DFT results

| Compound | Space group | Functional | Remark | Formation energy per atom [eV/atom] |
|---|---|---|---|---|
| GaMnV₂ | Ama2 | MACE-MPA-0 (machine-learned potential) | - | -0.21 |
| C3H5NSe2 | P-1 | r2SCAN+rVV10 | doubtful: it includes the strain energy of another functional's geometry | -0.02 |
| MgBa₄O₅ | I4/m | SCAN+rVV10 | - | -2.73 |
| Sn₄ZnFe₂ | R-3m | PET-OMat-S (machine-learned potential) | not the ground state | 0.11 |